Calculated properties

formula	symmetry	theory	remark	E<sub>mix</sub> (ref. Ba<sub>2</sub>CuO<sub>3</sub> and Sr<sub>2</sub>CuO<sub>3</sub>, both Immm) [meV per atom]
BaSrCuO3	C2/c	DFT-LDA	doubtful: it includes the strain energy of another functional's geometry	28.37